Simulation summary

* NiAl (CsCl prototype), Σ3 (111)[1-10] symmetric tilt GB, H interstitial, lowest-energy site, one solute atom per 0.57 nm²: r2SCAN d_min(H-Ni) at the H solute 1.59 Å, d_min(H-Al) at the H solute 2.12 Å, Q_Bader(H solute) -0.55 e, Voronoi cell volume of the H solute 8.1 Å^3
* interstitial H at the metastable form of the coincidence interface of NiAl(110) with N-terminated wurtzite AlN(000-1), minimum-energy site, areal solute density 1/0.93 nm⁻², commensurate 8:11 surface cells, θ = 12.4°, ε(AlN) = 3.7%, -2.7%: r2SCAN (remark: an idealized interface, with no sites tried inside the AlN; the clean interface may be only metastable) d_min(H-Ni) at the H solute 1.63 Å, d_min(H-Al) at the H solute 2.07 Å, Q_Bader(H solute) -0.36 e, Voronoi cell volume of the H solute 11.9 Å^3